DFT results

hydrogen interstitial close to the amorphous La2O3/amorphous SiO2 interface, 5.5 Å into the amorphous La2O3 from interface 1, bonded to 1 La + 1 O at charge +2, bonded to 4 La at charge -1 by HISS (remark: one site in one model; a metastable level in HSE06; the glass itself may hold the carrier; includes a wider rearrangement of the stack; the H stays a proton, with its electrons on the stack's own atoms; not converged with the cell's size; its depth differs with its charge; the same calculation in HSE06 missed its lab check) → E_t − E_v (+1/0), a-La2O3 5.07 eV
hydrogen interstitial close to the amorphous La2O3/amorphous HfO2 interface, 5.2 Å into the amorphous HfO2 from interface 1, bonded to 1 O at charge +1, bonded to 3 Hf at charge -1 by TASK (remark: one site in one model; a metastable level in HSE06; the H stays a proton, with its electrons on the stack's own atoms; the same calculation in HSE06 missed its lab check) → E_t − E_v (+1/0), a-La2O3 4.52 eV, E_t − E_v (0/-1), a-La2O3 0.28 eV